formula, symmetry, case, functional, remark, result, expt.
Cr3 Hf2 N6 Zr1, Amm2, -, DFT-PBE, -, density of states N(E) averaged over approximately E_F ± 0.4 eV 0.299 states/eV per atom; spin polarization near the Fermi level 7.84 %; maximum spin magnetic moment on a single atom 2.959 Bohr magnetons, -
AuFeOS, Cmme, on the lattice of AuFeOSe, DFT-r2SCAN, -, density of states N(E) averaged over approximately E_F ± 0.4 eV 0.701 states/eV per atom; maximum spin magnetic moment on a single atom 3.520 Bohr magnetons, -
C1 Ge1, Pm, uniaxial [100] strain of +1%, optB88-vdW, -, density of states N(E) averaged over approximately E_F ± 0.4 eV 0.222 states/eV per atom, -
Bi1 Mn1, P6₃/mmc, FM state, DFT-PBEsol, -, density of states N(E) averaged over approximately E_F ± 0.4 eV 0.536 states/eV per atom; spin polarization near the Fermi level -9.05 %; maximum spin magnetic moment on a single atom 3.409 Bohr magnetons, "Bi1 Mn1 (P63/mmc): ordered moment = 3.8 μB (powder, for Mn, 293 K, form factor extrapolated to H = 0, neutron diffraction)"
C1 Ge5 Hf2 Si4, P3m1, -, DFT-PBEsol, -, density of states N(E) averaged over approximately E_F ± 0.4 eV 0.553 states/eV per atom, -
Nb1 Si2 Zr1, Pm, -, DFT-PBE, -, density of states N(E) averaged over approximately E_F ± 0.4 eV 0.457 states/eV per atom, -
Nb2 O8 Ru1 Ti1, P2/m, -, DFT (LDA), -, density of states N(E) averaged over approximately E_F ± 0.4 eV 0.403 states/eV per atom; spin polarization near the Fermi level -10.42 %; maximum spin magnetic moment on a single atom 0.284 Bohr magnetons, -
Ge1 Si7 W4, Pm, -, DFT-PBEsol, -, density of states N(E) averaged over approximately E_F ± 0.4 eV 0.148 states/eV per atom, -
C2 Hf3 N4 Nb3, C2/m, "C2/m ordering, 50% unlike pairs", DFT-PBEsol, -, density of states N(E) averaged over approximately E_F ± 0.4 eV 0.338 states/eV per atom, -
As1 Ba8 P1 Sb2, Amm2, -, rSCAN, -, density of states N(E) averaged over approximately E_F ± 0.4 eV 0.539 states/eV per atom, -
LiNbP3O10H, C2, on the lattice of LiVP3O10H, DFT-PBE, doubtful, density of states N(E) averaged over approximately E_F ± 0.4 eV 0.442 states/eV per atom, -
TiMo4Cr3N8, P3m1, at 8 GPa, LAK, -, density of states N(E) averaged over approximately E_F ± 0.4 eV 0.512 states/eV per atom, -